First-principles data

formula & symmetry & theory & remark & result \\
\hline
monoclinic ZrTi₂Mo₂N₅ & #12 & LDA (VWN) & - & density of states within about 0.2 eV of the Fermi level 0.468 states/eV per atom \\
tetragonal Sr₂NbPbO₆ & #123 & LAK & doubtful: it includes the strain energy of another functional's geometry & energy of formation -2.50 eV per atom \\